DFT results

HfO2 (Pca21, #29), Si_Hf-Mg_Hf, charge -3, spin 1/2, about C1 symmetry by r2SCAN on HSE06 geometries (remark: the electron may be partly the host's own) -> spin population summed over all Hf atoms 0.05 electrons, spin population summed over all Mg atoms 0.00 electrons, spin population summed over all O atoms 0.34 electrons, spin population summed over all Si atoms 0.61 electrons
HfZrO4 (Pc, #7), Ti_Hf-Mg_Hf, polar orthorhombic phase, Hf and Zr in alternate (001) planes, charge -1, spin 1/2, about C1 symmetry by r2SCAN on HSE06 geometries (remark: this charge is never the stable one) -> spin population summed over all Hf atoms -0.01 electrons, spin population summed over all Mg atoms -0.01 electrons, spin population summed over all O atoms 1.04 electrons, spin population summed over all Ti atoms 0.00 electrons, spin population summed over all Zr atoms -0.02 electrons